Within r²SCAN+rVV10, an O atom (in C5H2F6O2; bonded to C, and to Si of the surface; accepting an H bond from O) of reacted hexafluoroacetylacetone (enol) (inserted into a surface Si-Si bond) on Si(100)-(2×1):H,NH$_2$ with one of each on every dimer and all NH$_2$ along the same edge of the row (adsorbed at a surface density of 0.85 × 10¹⁴ per cm²) (remark: other products may be lower) is found to have an oxygen–carbon bond length of 1.42 Å, an O(adsorbate)-Si(surface) bond distance of 1.69 Å, a H-to-acceptor distance in the hydrogen bond received from oxygen of 1.80 Å and a height along the surface normal, measured from the adsorbate-free slab's topmost heavy atom of -0.3 Å.

A pair made of a magnesium atom occupying a silicon lattice site and interstitial oxygen in 4H-carborundum in P6$_3$mc, #186 (4H polytype, charge state -1, point group Cs) was studied in PBEsol at r²SCAN's lattice, where its bond length r(O–C) in the defect centre equals 1.358 Å.

Within r²SCAN+rVV10, an O atom (in C2H3O2; bonded to C, and to Al of the surface) of reacted acetic acid (split into C2H3O2 (on Al) and H (on O)) on clean amorphous Al$_2$O$_3$ surface (adsorbed at a surface density of 0.90 × 10¹⁴ per cm²) (remark: one small patch, and a learned potential made the glass; other products may be lower) is found to have an oxygen–carbon bond length of 1.31 Å, an O(adsorbate)-Al(surface) bond distance of 1.78 Å and a height along the surface normal, measured from the adsorbate-free slab's topmost heavy atom of 1.5 Å.

Within r²SCAN+rVV10, an O atom (bonded to C and Si, and to Zr of the surface; one of 3 alike) of intact adsorbed Si(OEt)4 on bare m-ZrO$_2$($\bar{1}$11) surface (adsorbed at a surface density of 0.75 × 10¹⁴ per cm²) is found to have an oxygen–carbon bond length of 1.45 Å, an oxygen–silicon bond length of 1.74 Å, an O(adsorbate)-Zr(surface) bond distance of 2.31 Å and a height along the surface normal, measured from the adsorbate-free slab's topmost heavy atom of 1.2 Å.